Calculated properties

| crystal | case | theory | remark | log10 of the first-order rate constant for reaction of the adsorbed species, in s⁻¹, at 250 °C |
|---|---|---|---|---|
| methylated a-SiO$_2$ representing SiOCH, with surface densities of 2.8 nm⁻² for Si-CH$_3$ and 1.4 nm⁻² for OH | reaction O-[C3H9Si]* + Ta(NMe2)5 → O-Ta(NMe2)4* + [C3H9Si]NMe2 (Ta(NMe2)5 = pentakis(dimethylamido)tantalum) at a full inhibitor layer of (dimethylamino)trimethylsilane (bound by SiMe3(NMe2) + H* → SiC3H9* + C2H7N; 0.7 per nm²), 1.45 nm² cell, gas at 10 Pa | transition-state theory on optB88-vdW//r2SCAN+rVV10 | not checked against measurements; a higher saddle may lie on the way; from a constrained structure, not a true saddle; one patch of a glass that a learned potential made; the slab may have a lower form; with estimated vibrations | -11.8 |
| a-Al$_2$O$_3$ (7.2 OH/nm²) | reaction InMe3 → InMe2* + Me* (InMe3 = trimethylindium), 1.11 nm² cell, gas at 10 Pa | transition-state theory on optB88-vdW//r2SCAN+rVV10 | r2SCAN+rVV10 missed its lab check on sticking probabilities; includes a surface proton's move; one patch of a glass that a learned potential made; the slab has a lower form; with estimated vibrations | 8.8 |
| bare Mo(110) | reaction EtSH → SEt* + H* (by S-H scission; EtSH = ethanethiol), 1.12 nm² cell, gas at 10 Pa | transition-state theory on rev-vdW-DF2//r2SCAN+rVV10 | this method missed its lab check on sticking probabilities; with estimated vibrations | 11.6 |
| W(110) (clean surface) | reaction Ru(EtCp)(NC4H4) → Ru(EtCp)* + NC4H4* (Ru(EtCp)(NC4H4) = (ethylcyclopentadienyl)(pyrrolyl)ruthenium), 1.13 nm² cell, gas at 10 Pa | transition-state theory on optB88-vdW//r2SCAN+rVV10 | r2SCAN+rVV10 missed its lab check on sticking probabilities; a higher saddle may lie on the way; crowded by its periodic images; the adsorbed molecule has a nearly broken bond | 2.8 |
| a-Si$_3$N$_4$ with 4.3 NH$_2$/nm² and 4.3 NH/nm² | reaction N-H* + Hf(MeCp)2Me(OMe) → N-Hf(MeCp)2Me* + MeOH (Hf(MeCp)2Me(OMe) = methoxo(methyl)bis(methylcyclopentadienyl)hafnium) at a full inhibitor layer of acetylacetone (enol) (bound by Hacac + NH2* → C5H7O2* + NH3; 3.4 per nm²), less one molecule per cell,, 1.16 nm² cell, gas at 10 Pa | transition-state theory on optB88-vdW//r2SCAN+rVV10 | not checked against measurements; a higher saddle may lie on the way; a spectator ligand has slipped on or left its metal; its edge-sharing tetrahedra may be unusually reactive; one patch of a glass that a learned potential made; the slab has a lower form; with estimated vibrations | -22.1 |
| bare Ru(0001) | reaction [C4H7O2]* + HfCl4 → Cl* + [C4H7O2]HfCl3* at a full inhibitor layer of butanoic acid (bound by nPrCOOH → C4H7O2* + ½ H2; 6.3 per nm²), less one molecule per cell,, 1.57 nm² cell, gas at 10 Pa | transition-state theory on rev-vdW-DF2//r2SCAN+rVV10 | not checked against measurements; from a constrained structure, not a true saddle; the top may be a constrained point on the way into the layer; with estimated vibrations | -5.7 |
| a-HfO$_2$ (6.7 OH/nm²) | reaction C3H9Si* + H2O → C3H10OSi + H* at a full inhibitor layer of (dimethylamino)trimethylsilane (bound by SiMe3(NMe2) + H* → SiC3H9* + C2H7N; 2.5 per nm²), 1.19 nm² cell, gas at 10 Pa | transition-state theory on rev-vdW-DF2//r2SCAN+rVV10 | r2SCAN+rVV10 missed its lab check on layers' densities and losses; a higher saddle may lie on the way; one patch of a glass that a learned potential made; with estimated vibrations | -3.0 |